DFT results

According to rev-vdW-DF2, the reaction cyclo[C(CH3)N(CH3)SiHN(CH3)]* → cyclo[C(CH3)N(CH3)SiN(CH3)]* + H* on Ni/Si-terminated NiSi(010) (axes b < a < c) has a r(Si···H) of the scissile bond in the transition structure of 1.61 angstrom, an imaginary frequency of the transition state (magnitude, rigid slab) of 800 1/cm, a net Bader charge of the adsorbate at the transition state of -0.89 e and a ZPE(TS) − ZPE(reactant state) of -0.06 eV.